Calculated properties

| Formula | Symmetry | Theory | Shear modulus [GPa] | Young's modulus [GPa] |
|---|---|---|---|---|
| Mn3B | P42/n | DFT (r2SCAN) | 127 | 298 |
| BiWNb6 | Pm-3 | DFT (r2SCAN) | 78.5 | 206 |